DFT results

With r2SCAN, we obtain for a (11-22)-oriented hexagonal WNiP surface in P-62m (treated as non-magnetic) a surface energy of 1.9 J/m2. With r²SCAN+rVV10, we obtain for wadeite-type K2TiSi3O9 a shear modulus of 48 GPa and a Young's modulus of 121 GPa. With r2SCAN, we obtain for KP3O8 in Pnma a volume of 15 Å³/atom. Calculations on Cu2GeTeS2 in Cc with r2SCAN yield a shear modulus of 33 GPa and a Young's modulus of 85 GPa. Calculations on Sb at the Si position in β-triboron silicide with a hydrogen-like model (on r²SCAN's band mass) (remark: a hydrogen-like estimate) yield a defect's donor level, below the conduction-band bottom of 0.05 eV and a defect's deepest level, from the nearer band edge of 0.05 eV. With r2SCAN, we obtain for tetragonal Nd2MgIr2 in P4/mbm a mean surface energy of the equilibrium shape of 1.07 J/m², a share of the equilibrium shape on its main form of face of 37.5 %, a flatness of the equilibrium shape of 1, an elongation of the equilibrium shape of 1.06, a sphericity of the equilibrium shape of 0.96 and a formation energy of a 5 nm particle of -0.373 eV per atom. With r2SCAN, we obtain for the (111) surface of Gd2Ni2In in Cmmm a surface energy of 1.1 J/m2. With r²SCAN+rVV10, we obtain for tetragonal YCuSb2 in P4/nmm an elongation of the equilibrium shape of 1, a flatness of the equilibrium shape of 1.068, a share of the equilibrium shape on its main form of face of 20 %, a mean surface energy of the equilibrium shape of 0.95 J/m², a formation energy of a 5 nm particle of -0.553 eV per atom and a sphericity of the equilibrium shape of 0.97. With G0W0@r²SCAN (with r²SCAN's spin-orbit coupling added), we obtain for orthorhombic Ba3Lu2O6 in Cmce a calculated least direct gap by G0W0 with spin-orbit coupling of 4.07 eV and a calculated excess of the least direct gap over the band gap by G0W0 with spin-orbit coupling of 0.00 eV. Calculations on rhombohedral La2C in R-3m with r2SCAN yield a formation energy of -0.2 eV/atom. With r2SCAN, we obtain for FeRu in Pm-3m a net magnetic moment of 0.0 μB/atom. With r²SCAN, against HSE06's band edges, we obtain for Al at the Si position in keatite silicon(IV) oxide a defect's acceptor level, above the valence-band top of 2.75 eV and a defect's deepest level, from the nearer band edge of 2.75 eV.